Simulation summary

Compound	Space group	Method	Elastic Debye temperature θ$_D$ [K]
Mo$_3$Ru	Fm$\bar{3}$m	DFT (PBE)	382.8